At the Boltzmann equation in r2SCAN level, MgZrO$_{3}$ (R-3) (temperature: 300) shows a mean lattice thermal conductivity at 300 K by the Boltzmann equation in r2SCAN of 8.93 W/(m K), a lattice thermal conductivity in r2SCAN at 300 K in the worst direction of 8.76 W/(m K), a ratio of the best direction's lattice thermal conductivity to the worst's at 300 K by the Boltzmann equation in r2SCAN of 1.06, a mean width of the phonons, as a share of their frequency, at 300 K by the Boltzmann equation in r2SCAN of 1.86 % and a share of the lattice thermal conductivity that is tunnelling between modes at 300 K by the Boltzmann equation in r2SCAN of 4.53 %.
At the Boltzmann equation in r2SCAN level, CaTi2SnO6 (Pmc21) (temperature: 300) shows a mean lattice thermal conductivity at 300 K by the Boltzmann equation in r2SCAN of 2.65 W/(m K), a lattice thermal conductivity in r2SCAN at 300 K in the worst direction of 2.38 W/(m K), a ratio of the lattice thermal conductivity in r2SCAN at 300 K in the best direction to that in the worst of 1.33, a mean width of the phonons, as a share of their frequency, in r2SCAN at 300 K of 3.9 % and a share of the lattice thermal conductivity that is tunnelling between modes at 300 K by the Boltzmann equation in r2SCAN of 27.37 %.
At the Boltzmann equation in r2SCAN level, Zn$_{2}$SiS$_{4}$ (I-4) (temperature: 300) shows a mean lattice thermal conductivity at 300 K by the Boltzmann equation in r2SCAN of 11.03 W/(m K), a lattice thermal conductivity in its worst direction at 300 K by the Boltzmann equation in r2SCAN of 10.58 W/(m K), a ratio of the best direction's lattice thermal conductivity to the worst's at 300 K by the Boltzmann equation in r2SCAN of 1.06, a mean width of the phonons, as a share of their frequency, at 300 K by the Boltzmann equation in r2SCAN of 1.11 % and a share of the lattice thermal conductivity that is tunnelling between modes at 300 K by the Boltzmann equation in r2SCAN of 0.71 %.
According to Boltzmann equation in r2SCAN, Cd$_{2}$FeSbO$_{6}$ (P2$_{1}$/c) (temperature: 300) (remark: without scattering by spins) has a mean lattice thermal conductivity at 300 K by the Boltzmann equation in r2SCAN of 3.89 W/(m K), a lattice thermal conductivity in r2SCAN at 300 K in the worst direction of 3.74 W/(m K) and a ratio of the best direction's lattice thermal conductivity to the worst's at 300 K by the Boltzmann equation in r2SCAN of 1.09.
According to Boltzmann equation in r2SCAN+rVV10, Ga$_{5}$As$_{3}$S$_{3}$ (Cm) (temperature: 300, grain: 20) has a mean lattice thermal conductivity at 300 K by the Boltzmann equation in r2SCAN of 13.01 W/(m K), a lattice thermal conductivity in its worst direction at 300 K by the Boltzmann equation in r2SCAN of 11.42 W/(m K), a ratio of the best direction's lattice thermal conductivity to the worst's at 300 K by the Boltzmann equation in r2SCAN of 1.23, a mean width of the phonons, as a share of their frequency, at 300 K by the Boltzmann equation in r2SCAN of 0.69 %, a share of the lattice thermal conductivity that is tunnelling between modes at 300 K by the Boltzmann equation in r2SCAN of 0.73 % and a mean lattice thermal conductivity in r2SCAN with dispersion forces at 300 K in grains of 20 nm of 2.47 W/(m K).
According to Boltzmann equation in r2SCAN, Ag$_{2}$MgGeS$_{4}$ (Pc) (temperature: 300) has a mean lattice thermal conductivity at 300 K by the Boltzmann equation in r2SCAN of 0.60 W/(m K), a lattice thermal conductivity in its worst direction at 300 K by the Boltzmann equation in r2SCAN of 0.55 W/(m K), a ratio of the best direction's lattice thermal conductivity to the worst's at 300 K by the Boltzmann equation in r2SCAN of 1.19, a mean width of the phonons, as a share of their frequency, at 300 K by the Boltzmann equation in r2SCAN of 5.17 % and a share of the lattice thermal conductivity that is tunnelling between modes at 300 K by the Boltzmann equation in r2SCAN of 27.47 %.
According to Boltzmann equation in r2SCAN, TiSn$_{4}$O$_{10}$ (P-42$_{1}$m) (temperature: 300) has a mean lattice thermal conductivity at 300 K by the Boltzmann equation in r2SCAN of 6.14 W/(m K), a lattice thermal conductivity in r2SCAN at 300 K in the worst direction of 4.64 W/(m K), a ratio of the best direction's lattice thermal conductivity to the worst's at 300 K by the Boltzmann equation in r2SCAN of 1.48, a mean width of the phonons, as a share of their frequency, at 300 K by the Boltzmann equation in r2SCAN of 3.23 % and a share of the lattice thermal conductivity that is tunnelling between modes at 300 K by the Boltzmann equation in r2SCAN of 15.65 %.
According to Boltzmann equation in r2SCAN, InGa2AlO6 (P-1) (temperature: 300) has a mean lattice thermal conductivity at 300 K by the Boltzmann equation in r2SCAN of 12.71 W/(m K), a lattice thermal conductivity in r2SCAN at 300 K in the worst direction of 10.24 W/(m K), a ratio of the lattice thermal conductivity in r2SCAN at 300 K in the best direction to that in the worst of 1.58, a mean width of the phonons, as a share of their frequency, in r2SCAN at 300 K of 1.1 % and a share of the lattice thermal conductivity that is tunnelling between modes at 300 K by the Boltzmann equation in r2SCAN of 3.00 %.